PET-MAD-S 1.6+D3(BJ) (machine-learned potential) gives trigonal InGa₃S₄ in P3m1, trigonal a formation energy of -0.80 eV/atom.
DFT-PBEsol predicts that tetragonal ScInAl₂N₄ in P-42m, tetragonal has a formation energy of -1.12 eV/atom.
MACE-MPA-0 (machine-learned potential) predicts that trigonal LuYbAl₂O₆ in P-3m1, trigonal has a formation energy of -3.18 eV/atom.
PBE+D3(BJ) gives trigonal In₂PAs in P3m1, trigonal a formation energy of -0.18 eV/atom.
MACE-MPA-0 (machine-learned potential) predicts that LaLu2AlO6 in P3m1 has a formation energy of -3.30 eV/atom.
PET-MAD-S 1.6 (machine-learned potential) gives orthorhombic Ga₃AlN₃Sb in Pmm2, orthorhombic (remark: doubtful: it relaxed to a cell whose proportions differ from the given one's by over 8%) a formation energy of -0.52 eV/atom.
DFT-PBEsol gives monoclinic Sc₄YN₅ in C2/m, monoclinic (remark: doubtful: it includes the strain energy of another functional's geometry) a formation energy of -2.01 eV/atom.
DFT-PBE gives cubic Hg₂Re₂O₇ in Fd-3m, cubic (remark: doubtful: it includes the strain energy of another functional's geometry) a formation energy of -1.12 eV/atom.
DFT (LDA) predicts that tetragonal ZrTaC₂ in P4/mmm, tetragonal (remark: doubtful: it includes the strain energy of another functional's geometry) has a formation energy of -0.81 eV/atom.
DFT-PBE predicts that InGaAl2Sb4 in P1 (P1 order with 58% unlike pairs) has a formation energy of -0.14 eV/atom.
MACE-MPA-0 (machine-learned potential) predicts that Ga2AlSb3 in Cm has a formation energy of -0.17 eV/atom.
LAK gives cubic RuCu₂Al in F-43m, cubic a formation energy of -0.20 eV/atom.
vdW-DF gives Al2NP in P3m1 a formation energy of -0.87 eV/atom.
DFT-r2SCAN predicts that Ta2VC3 in P-3m1 has a formation energy of -0.65 eV/atom.
AM05 predicts that Cd4SSe3 in P3m1 has a formation energy of -0.57 eV/atom.
DFT (LDA) gives monoclinic SnGeSi₂O₈ in Pm, monoclinic (remark: doubtful: it includes the strain energy of another functional's geometry) a formation energy of -2.46 eV/atom.